The point defect Te_Se (q = 0) (site 1 of 2) in W2SSe2Te in P3m1, trigonal (24-atom cell) was studied in HSE06@PBE, where its calculated largest energy gap near the Fermi level equals 1.006 eV and its calculated E_LUMO − E_HOMO equals 1.006 eV.

A (110) slab of V2ZnAl in P4/mmm, tetragonal (3.7 Å film) was studied in PBE, where its E_surf equals 1.94 J m⁻².

Within rev-vdW-DF2, a two-dimensional (2D) nanosheet of GeSb2Te4 in R3m, rhombohedral (1 layer) (remark: doubtful) is found to have a CBM depth below vacuum of 4.38 eV.

Within PBEsol, Nb6AlIn in Pm-3, cubic is found to have a density of states N(E) averaged over approximately E_F ± 0.4 eV of 1.287 states/eV per atom.